Calculated properties

Task: estimate the r²SCAN+rVV10 with HSE06 band edges result for the CaSe (100)/LaSF (001) interface.
Answer: ΔEv (CaSe relative to LaSF) 0.946 eV and ΔEc (CaSe relative to LaSF) 1.44 eV

Task: estimate the r²SCAN+rVV10 with HSE06 band edges result for the MgI2 (0001)/K2HgO2 (110) interface.
Answer: ΔEv (MgI2 relative to K2HgO2) -1.40 eV and ΔEc (MgI2 relative to K2HgO2) -0.553 eV